First-principles data

Q: What does r2SCAN+rVV10 give for the P_O defect (site 1 of 2) in SnCoSc₂O₆ (No. 146) (sublattice concentration 1/24) (remark: doubtful: it includes the strain energy of another functional's geometry)?
A: The substitution energy E_sub is 6.76 eV.